Calculated properties

formula & symmetry & system & theory & remark & result \\
\hline
third intermediate in the aqueous cleavage of the Si-O bond of SiF3-OHf(OH)3 (a cluster model of a silicate of Hf) by HF with H3O⁺ & - & 3 further explicit waters, etchant at 1 mol/L, its parts already together, associative path; at this point: adduct & ωB97M-V/SMD//B3LYP-D4 & - & Wiberg bond index of the Si–O bond to the leaving group 0.48; IAO charge on the central Si atom 1.99 e; partial charge on the leaving oxygen from intrinsic atomic orbital analysis -0.82 e \\
added carbon atom in amorphous Ru80P20 & - & mean across simulation boxes, uncorrected for zero-point motion & r2SCAN & not checked against measurements; a learned potential made the glass & solution energy per solute atom at the energetically preferred site, with respect to diamond 0.53 eV \\
monoclinic hafnium oxide & - & W_Hf–C_O, charge state 0, at the O site coordinated by 3 Hf at 2.04–2.14 Å & r2SCAN & - & mean net Bader charge of 2 oxygen atoms located 3.6 Å from the center of the defect (algebraically higher of 2 site types there) -1.29 e \\
clean Ge(001)-2×1 & - & reaction Sb(CH3)3(g) → Sb(CH3)2* + CH3* (dissociative adsorption; the two halves go to facing atoms of two dimer rows) at whichever two nearby dimer atoms give the lowest path (bare Ge and bare Ge), 2.56 nm² cell & RPBE//r2SCAN+rVV10 & not checked against measurements & pre-reaction adsorption energy, negative when bound -0.46 eV; reaction energy with the separated reactants as the zero of energy, to the product -0.70 eV; reaction energy at the most stable site found, from separated reactants to product -1.08 eV \\
O interstitial near the amorphous HfO2/amorphous InGa3Zn2O8 interface & - & in amorphous HfO2, 3.4 Å away from interface 2, relaxed coordination 2 × Hf + 1 × O in charge state +2 and 3 × Hf in charge state -2 & HSE06 & one site in one model; the defect moves or rebonds away from this site; its depth differs with its charge & net spin moment, q = -2 0.00 Bohr magnetons; minimum bond length at the O atom (O–Hf bond), charge state -2 1.998 Å; IAO partial charge on O (charge state -2) -0.76 e \\
4H-SiC & P63mc & vanadium (V, which isn't a vacancy) on Si's site next to a vacancy of C, on the hexagonal site of C and the quasi-cubic site of Si, net spin 1 μB at charge +2 and 2 μB at charge +1, in a metastable form at charge +1 & DD-r2SCAN & such barriers missed their lab check, and real ones can be far lower & classical hole-capture energy barrier from the crossing of the configuration-coordinate curves, initial charge +1 0.01 eV; hole capture barrier from Marcus theory (initial charge state +1) 0.01 eV \\
ZrSi2 & Cmcm & free-standing 1.19 nm thick (110) film, 20 atomic layers, both faces Si-terminated and cut 0.37 Å above the next Si layer & RPBE on rescaled r2SCAN geometries & not checked against measurements & excess energy with respect to bulk at 0 K with diamond-cubic silicon as the reference for surplus atoms 0.256 eV per atom; surface energy per nominal area at 0 K (excess atoms referenced to diamond-cubic Si) 1.44 J m-2 \\
3C-SiC (space group F-43m) doped with 1.5×10²¹ cm⁻³ Zn occupying 3.12% of the C sites & - & neutral dopants in a periodic supercell, undoped r2SCAN lattice parameters, without SOC & r2SCAN & not checked against measurements; the valence band edge is ill-defined & doping-induced energy shift of the lowest VBM sublevel, majority spin -0.275 eV; spectral weight of the lowest component of the split valence band maximum in the majority-spin channel 77 %; dopant-induced shift ΔE of the second-lowest sublevel of the majority-spin valence-band edge 1.434 eV; majority-spin spectral weight of the second-lowest level of the split valence band edge 19 % \\
cuprite cuprous oxide & - & H_i–N_O, charge 0, Cs symmetry, local vibrational mode: the 4th highest of 5, in a phonon gap & r2SCAN & its lab check passed, but had no case like this; the structure may be metastable in r2SCAN & wave number within the harmonic approximation 502 cm^-1; harmonic wavenumber after ¹⁴N → ¹⁵N isotopic substitution at the defect N atom 493 cm^-1 \\
non-crystalline Ga-Zn oxide of metal composition Ga:Zn = 5:1 & - & O atom (bonded to 3 Ga at 1.88 to 1.90 Å), quenched structure 8, no defects & r2SCAN with semicore states & such values missed their lab check; a learned potential made the glass & nuclear quadrupole coupling constant C_Q of ¹⁷O 6.66 MHz \\
initially bare cubic TaN(100), after replacing 7.8 N per nm² by 3 F each & - & removal of one surface atom as TaF5(g), 0.77 nm² cell & RPBE//r2SCAN+rVV10 & not checked against measurements; a rebuilt layer, which a real surface needn't reach; an upper bound; r2SCAN+rVV10's magnetism here may be an artefact; the slab may be too thin; the starting surface has a lower form & E_removal (easiest site found, any ligands from the surface) 2.88 eV \\
CoSi2 (cobalt disilicide) & #225 & La diffusion by exchange with a vacancy, substituting for Si, as a complex with a vacant Si site & RPBE on r2SCAN geometries & not checked against measurements; a structure wasn't relaxed in its final electronic state; an upper bound; activation energies built on it missed their lab check & migration energy for three-dimensional diffusion 3.35 eV \\